Formula & Functional & Remark & Binding energy per unit area [meV/Å^2] & Interlayer separation [Å] & Interface dipole energy [eV] \\
\hline
MoSSe on MoSeTe & r²SCAN+rVV10 & - & 17.57 & 3.773 & 0.072 \\
bismuth telluroiodide/hafnium nitride chloride van der Waals heterostructure & r²SCAN+rVV10 & - & 11.11 & 3.527 & 0.046 \\
Mo$_{0.25}$W$_{0.75}$Se$_{2}$/PtSeS van der Waals heterostructure & r²SCAN+rVV10 & - & 16.26 & 3.41 & -0.152 \\
Mo$_{0.75}$W$_{0.25}$Se$_{2}$/zirconium disulfide van der Waals heterostructure & r²SCAN+rVV10 & - & 15.63 & 3.415 & -0.103 \\
gallium germanium telluride/PtSeTe van der Waals heterostructure & r²SCAN+rVV10 & - & 13.20 & 3.90 & -0.077 \\
molybdenum sulfide selenide/platinum diselenide van der Waals heterostructure & r²SCAN+rVV10 & - & 16.09 & 3.402 & 0.036 \\
hafnium diselenide/MoSi$_{2}$N$_{4}$ van der Waals heterostructure & r²SCAN+rVV10 & - & 16.63 & 3.37 & 0.121 \\
PtSSe/tungsten diselenide van der Waals heterostructure & r²SCAN+rVV10 & - & 16.08 & 3.556 & 0.067 \\
Mo0.25W0.75Te2 on MoTeS & r²SCAN+rVV10 & unreliable, as it has next to no gap & 18.08 & 3.56 & -0.225 \\
Mo$_{0.25}$W$_{0.75}$Te$_{2}$/In2Se3-oct van der Waals heterostructure & r²SCAN+rVV10 & unreliable, as it has next to no gap & 15.75 & 3.635 & -0.336 \\
Mo$_{0.75}$W$_{0.25}$Te$_{2}$/MoSTe van der Waals heterostructure & r²SCAN+rVV10 & - & 17.45 & 3.94 & 0.046 \\
Mo$_{0.25}$W$_{0.75}$S$_{2}$/WSTe van der Waals heterostructure & r²SCAN+rVV10 & - & 18.26 & 3.676 & 0.105 \\
tungsten ditelluride/WTeS van der Waals heterostructure & r²SCAN+rVV10 & - & 17.89 & 3.609 & -0.138 \\
GaSe on WTeS & r²SCAN+rVV10 & - & 14.90 & 3.456 & -0.057 \\
PtSeTe/Mo$_{0.25}$W$_{0.75}$Se$_{2}$ van der Waals heterostructure & r²SCAN+rVV10 & - & 15.82 & 3.658 & -0.059 \\
SnS on ZrSe2 & r²SCAN+rVV10 & unreliable, as it has next to no gap & 18.29 & 3.259 & -0.433 \\